DFT results

## TaF4 + NCO⁺ product channel in the gas-phase dissociation of TaF4(NCO)⁺
ωB97M-V//ωB97X-D3(BJ) results
remark: not checked against measurements
dissociation energy (T = 0 K): 5.35 eV

## transformation of surface-bound MoO2(NH3)Cl into surface-bound MoO2(HCl)(NH2) on the Mo/N-terminated (001) facet of β-phase Mo2N
harmonic transition-state theory on r2SCAN+rVV10//rev-vdW-DF2 results
remark: the same calculation in rev-vdW-DF2 missed its lab check on barriers; a bond is so stretched that an adsorbate may be little more than its pieces; only an estimate, as no saddle converged
log₁₀ of the backward rate constant k_b (s⁻¹) at 300 °C: 11.9

## an isolated pair of neutral Be and B atoms, lowest electronic state found
scalar-relativistic r2SCAN results
energy spacing of the two most stable electronic configurations identified at an interatomic distance of 1 Å: 0.47 eV
energy spacing of the two most stable electronic configurations identified at an interatomic distance of 1.1 Å: 0.43 eV
energy spacing of the two most stable electronic configurations identified at an interatomic distance of 1.5 Å: 0.78 eV

## Cu (111), bare, reaction CHO2* + H2O → HCOOH + OH* at a full inhibitor layer of HCOOH (bound by HCOOH → CHO2* + ½ H2; 6.7 per nm²), A = 1.48 nm², P = 10 Pa
transition-state theory on optB88-vdW//r2SCAN+rVV10 results
remark: r2SCAN+rVV10 missed its lab check on layers' densities and losses; includes a rearrangement of the surface
Arrhenius parameter E_a for the rate constant from the adsorbed state at 250 °C: 0.30 eV
common logarithm of the forward reaction rate coefficient (per second, from the adsorbed state) at 250 °C: 10.4

## gas-phase reaction BMe2(NHtBu) → BMe2 + NHtBu
a collision-limit estimate on r2SCAN-D4//PBE0-D3(BJ) results
remark: not checked against measurements
upper-limit estimate of log10(k_∞ / s⁻¹) at T = 200 °C: -34.8
upper-limit estimate of log10(k_∞ / s⁻¹) at T = 300 °C: -25.1
upper-limit estimate of log10(k_∞ / s⁻¹) at T = 400 °C: -18.4

## non-crystalline In–Ga–Zn oxide with [In]:[Ga]:[Zn] = 2:1:1, 20 non-hydroxyl O atoms (those within 4 Å of the defect) at an O vacancy holding two H (charge +2; as one H on metal and a hydroxyl; the missing O was bonded to 1 In, 1 Ga and 2 Zn; nearest metals In at 1.8 Å, Zn at 2.0 Å, Zn at 2.2 Å, Ga at 2.4 Å and Zn at 3.6 Å)
DFT (r2SCAN) results
remark: not checked against measurements; a learned potential made the glass; without the cell's charged background, about 0.2 eV higher per unit of positive charge
average initial-state O 1s core-level binding energy shift relative to the same atoms in the defect-free structure: 0.17 eV

## W [#223], one oxygen atom captured by a single vacancy, energetically preferred site on the W sublattice
RPBE on rescaled r2SCAN geometries results
remark: not checked against measurements
base-10 logarithm of the number of vacancies per host atom needed to bind half of the oxygen atoms at 100 °C: -23.4
base-10 logarithm of the number of vacancies per host atom needed to bind half of the oxygen atoms at 400 °C: -13.2
base-10 logarithm of the number of vacancies per host atom needed to bind half of the oxygen atoms at 800 °C: -8.5

## pair of neutral N and Se atoms in vacuum, most stable electronic state found, E = 0 for the dissociated atoms
scalar-relativistic ωB97M-V results
remark: not checked against measurements
V(r = 0.125 Å): 11205.2 eV
V(r = 0.15 Å): 8063.1 eV
V(r = 0.2 Å): 4612.3 eV
V(r = 0.25 Å): 2938.6 eV
V(r = 0.3 Å): 2001.1 eV
V(r = 0.35 Å): 1368.8 eV

## (Ca, Hf)-codoped w-AlN with Ca on 16.7% and Hf on 16.7% of cation sites, (0001) film, +2% biaxial strain, one Al32Ca8Hf8N48 SQS
r2SCAN+rVV10 results
average effective coordination number of Al: 3.8
mean bond length at Al sites: 1.924 Å
average effective coordination number of Ca: 4.2
mean bond length at Ca sites: 2.303 Å
average effective coordination number of Hf: 4.0
mean bond length at Hf sites: 2.061 Å

## amorphous In-Zn oxide (In:Zn = 1:3), In atom (neighbours O at 2.09, 2.12, 2.14, 2.19 and 2.23 Å; nearest metal Zn at 2.98 Å; 2.37 Å from the defect) at an O vacancy holding one H (charge 0; as H on metal; the missing O was bonded to 2 In and 2 Zn; nearest metals Zn at 2.0 Å, In at 2.1 Å, In at 2.4 Å, Zn at 3.0 Å and Zn at 3.1 Å)
DFT (r2SCAN) results
remark: not checked against measurements; a learned potential made the glass; this method's Ga and In couplings were 30 to 70% too small in two measured radicals; the isotropic part lacks core polarization; this form is never the stable one in HSE06
¹¹⁵In Fermi contact hyperfine coupling: -19.9 MHz
principal ¹¹⁵In hyperfine coupling constant of least magnitude: -19.4 MHz
principal value of A(¹¹⁵In) with the second-largest magnitude: -19.8 MHz
¹¹⁵In hyperfine interaction along the principal axis of strongest coupling: -20.6 MHz

## pair of neutral As and Hf atoms in vacuum, CM-frame energies, classical scattering off the repulsive wall of the lowest electronic state found
scalar-relativistic r2SCAN results
remark: not checked against measurements
cross section for momentum transfer at an energy of 100 eV: 4.65 Å²
cross section for momentum transfer at an energy of 300 eV: 2.97 Å²
cross section for momentum transfer at an energy of 1000 eV: 1.68 Å²
cross section for momentum transfer at an energy of 3000 eV: 0.942 Å²

## a 6-atom Mo cluster on α-cristobalite SiO2(101) with 4.9 Si-CH3 per nm², lowest form found, unreacted with the surface
rev-vdW-DF2 results
remark: the same calculation in r2SCAN+rVV10 missed its lab check; rests on an intact structure that is metastable against reacting with the surface
binding energy per atom relative to isolated adatoms (positive = bound): 3.50 eV
E_detach (one atom to an isolated adatom): 4.80 eV
excess energy per atom relative to the bulk metal: 3.03 eV
binding energy per atom relative to free atoms (positive = bound): 3.73 eV
fragmentation energy, N → 4 + 2 atoms, both fragments adsorbed: 4.88 eV
fragmentation energy, N → 3 + 3 atoms, both fragments adsorbed: 6.93 eV

## Al [#225], type-B ledge (close-packed, with a triangular microfacet as its riser) on the (111)-oriented surface, obtained from the unreconstructed stepped (553) surface with single-layer steps and 10.7 Å terraces
DFT (PBEsol) results
remark: such dipoles came out smaller than the few measured ones
step dipole moment per repeat unit (positive when it reduces the work function): -0.002 D

## a-InGaZnO4 (cooling rate 3 K/ps), O atom (neighbours Ga at 1.85 Å (which has 4 O), In at 2.14 Å (4 O), Zn at 2.17 Å (4 O), Zn at 2.48 Å (5 O); 1.66 Å from the defect) at an O vacancy (charge +1; the missing O was bonded to 1 In, 1 Ga and 1 Zn; nearest metals In at 1.8 Å, Ga at 2.2 Å, Zn at 2.2 Å, Zn at 2.8 Å and Ga at 3.0 Å)
HSE06 on r2SCAN geometries results
remark: not checked against measurements; a learned potential made the glass; it may ionize in a larger cell; this form is never the stable one in HSE06
A_iso(¹⁷O): -86.0 MHz
¹⁷O hyperfine principal value (smallest in magnitude): -73.0 MHz
intermediate-magnitude ¹⁷O A-tensor principal component: -73.0 MHz
largest-magnitude ¹⁷O A-tensor principal component: -111 MHz

## the Σ13 (320)[001] symmetric tilt grain boundary in rutile SnO2
hybrid DFT (HSE06) results
remark: not checked against measurements; may depend on the cell's size
work of separation into two free surfaces: 1.03 J/m²

## non-crystalline In–Ga–Zn oxide with [In]:[Ga]:[Zn] = 1:3:6, 42 Zn atoms, pristine structure from quench run 1
r2SCAN with semicore states results
remark: such values missed their lab check; a learned potential made the glass
mean absolute C_Q(⁶⁷Zn) (all sites): 23.3 MHz
⟨abs(C_Q)⟩ of ⁶⁷Zn over the 30 sites with 4 Zn–O bonds each: 23.0 MHz
⟨abs(C_Q)⟩ of ⁶⁷Zn over the 10 sites with 5 Zn–O bonds each: 18.4 MHz

## Ir1 O2 [#136], Al diffusing by the vacancy mechanism, on the Ir sublattice, in a pair with one Ir vacancy
PBEsol on r2SCAN geometries results
remark: not checked against measurements
solute–vacancy binding energy (positive = attractive): -0.03 eV

## the gas-phase dissociative ionization e⁻ + SbH2(OiPr) → SbH2 + OiPr⁺ (rearranged) + 2 e⁻
PBE0-D3(BJ)//ωB97X-D3(BJ) results
remark: not checked against measurements
thermochemical threshold at 0 K: 8.26 eV

## N on O's site near the interface of amorphous SiO2 on amorphous InGaZnO4 (model 2), 6.4 Å into the amorphous InGaZnO4 from interface 1
hybrid DFT (HSE06) results
remark: one site in one model; a metastable level; the glass itself may hold the carrier; includes a wider rearrangement of the stack; an unsure charge correction; this method missed its lab check
(+4/+3) charge transition level above the VBM of amorphous InGaZnO4: 2.36 eV

## H_i in a-In-Ga-O (In:Ga = 1:1), site mean
HSE06 (relaxed in HSE06) results
remark: a learned potential made the glass; not checked against measurements; in r2SCAN it would probably ionise first at some sites
lowest single-jump barrier, M–H → M′–H, charge -1: 0.84 eV

## product complex of the gas-phase silylation Rh(cod)Cp + SiH4 → Rh(SiH3)(cod) + CpH, singlet; cod: 1,5-cyclooctadiene
ωB97M-V//ωB97X-D3(BJ) results
remark: not checked against measurements
enthalpy minus the summed enthalpies of the isolated reactants, all at 298 K: 34.0 kJ/mol

## Ga1 N1, Al diffusing interstitially, path: the lowest for long-range travel within one plane, charge +1
DFT (r2SCAN) results
remark: not checked against measurements
diffusion barrier: 1.52 eV

## an isolated pair of neutral Br and Kr atoms, lowest electronic state found, relative to the separate atoms
scalar-relativistic PBE0 results
remark: not checked against measurements
V(r = 0.3 Å): 8092.0 eV
V(r = 0.35 Å): 5469.7 eV
V(r = 0.4 Å): 3804.4 eV
V(r = 0.45 Å): 2717.4 eV
V(r = 0.5 Å): 2012.0 eV
V(r = 0.6 Å): 1121.6 eV

## Si(110) surface with its remaining dangling bonds terminated by H, reaction SiH3* → SiH* + H2(g) (elimination from an adsorbed fragment; the group's H leaves with one of its own H atoms) at two bonded surface atoms (Ge-SiH3 and Ge-H), surface cell area 1.25 nm²
ωB97M-V//r2SCAN+rVV10 with a CCSD(T) cluster correction results
remark: not checked against measurements
net reaction energy to the desorbed, separated products: 2.21 eV
ΔE(ads. products), pre-desorption reaction energy: 2.11 eV
E_des of the gaseous product: 0.09 eV

## interstitial oxygen just below the silicon-terminated (112) surface of tetragonal MoSi2, 1.2 oxygen atoms per nm², in the most stable of the sites lying 2.15 to 4.3 Å under the surface
r2SCAN+rVV10 on rescaled rev-vdW-DF2 geometries results
remark: the same calculation in rev-vdW-DF2 missed its lab check on pure metals
reaction energy for H2O(g) → O(absorbed) + H2(g) (negative if exothermic): 2.79 eV
E − E(O on surface): 3.79 eV

## superlattice of alternating rutile TiO2 and SnO2 layers in the (101) orientation, P21/c, 2:1 cation planes per period, zero-stress geometry, ideal rutile frame, monodomain, fixed strain, 0 K
DFT-LDA results
remark: the same calculation in r2SCAN+rVV10 missed its lab check; the rutile cell can't hold a distortion that may lower it; undoped rutile TiO2 comes out much too soft
minimum principal static relative permittivity: 31.2
middle eigenvalue of the static dielectric tensor: 47.6
static relative permittivity ε_r (maximum principal value): 56.2

## t-HfO2 (112) slab in vacuum (P42/nmc, 16 cation layers), hkl relative to a 3.6 Å × 3.6 Å × 5.2 Å cell, unpassivated, symmetry enforced
r2SCAN+rVV10 results
remark: not checked against measurements; keeps its phase only while its symmetry is held
average Bader charge on the cations of cation plane 7, counting inwards from the surface (mean of the two sides): 2.68 e
average Bader charge on the cations of cation plane 8, counting inwards from the surface (mean of the two sides): 2.67 e

## gas-phase dissociative ionization e⁻ + Te(NMe2)2 → Te(NMe2)⁺ + NMe2 + 2 e⁻
ωB97M-V//ωB97X-D3(BJ) results
remark: not checked against measurements; spin-contaminated
thermochemical threshold at 0 K: 9.25 eV

## the reaction star-C4* → CCC* + C* on Mo(321), star-C4: three bare carbon atoms around a fourth
RPBE//rev-vdW-DF2 results
remark: not checked against measurements
reaction energy with each species adsorbed separately: -1.26 eV

## dissociative attachment process e + PCl2 → Cl⁻ + PCl in the gas phase
r2SCAN-D4//ωB97X-D3(BJ) results
remark: not checked against measurements
thermochemical threshold at 0 K: -0.19 eV

## IrAl [Pm-3m], free-standing 1.17 nm diameter [100] nanowire, 24 atoms per repeat, as Al12Ir12
PBEsol on rescaled r2SCAN geometries results
density of states at the Fermi level: 0.343 states/(eV atom)

## a free-standing (010) film of 6 cation layers cut from antipolar orthorhombic (Pbca) ZrO2, indexed on a 10.1 × 5.3 × 5.1 Å cell, at -3% biaxial strain, bare
one-shot HSE06 on r2SCAN+rVV10 orbitals and geometries results
remark: not checked against measurements; the k-mesh can miss a band edge
E_ea relative to the bulk conduction-band edge (mean of both sides): 3.33 eV